Calculated properties

Calculations on the band of the O-H stretch of OH bonded to Hf (the highest in wavenumber of 3 such; one mode per cell) at the reacting site before the step Hf-O-H* + Hf(NMe2)4 → Hf-O-Hf(NMe2)3* + HNMe2 (earlier: HfCl4 binds at O-H and loses Cl as HCl, then H2O replaces the grafted group's Cl with OH, releasing HCl (three times)) on low-cristobalite SiO2(101) (single-silanol coverage: 4.9 nm⁻²) (cell area 1.6 nm²) with DFT-PBEsol yield a mean length of the bonds involved in the stretch of 0.964 Å.

Calculations on the band of the antisymmetric B-H stretch of BH2 bonded to B and N (2 modes per cell) at the reacting site after the step N-H* + B2H6 → N-B2H5* + H2 on β-Si3N4(0001) with NH2 and NH coverages of 6.0 and 6.0 nm⁻² (cell area 1.5 nm²) with r2SCAN+rVV10 (remark: the product may have lower forms) yield a mean length of the bonds involved in the stretch of 1.199 Å and a longitudinal Cartesian force constant between the bonded atoms of 20.3 eV/Å².